Computed values

compound; space group; system; method; remark; indium-115 isotropic HFC constant [MHz]; anisotropic ¹¹⁵In hyperfine interaction constant b (A∥ = a + 2b) [MHz]
bixbyite In2O3; Ia-3, No. 206; Zn_In-F_i, charge -1, spin 1/2, on the In site with 6 O at a mean 2.18 Å, about C1 symmetry, nucleus: In with 6 O at 2.11 to 2.24 Å, 3.53 Å from the atom with the most spin; DD-PBE0 on HSE06 geometries; the isotropic part lacks core polarization; -16.9; 0.40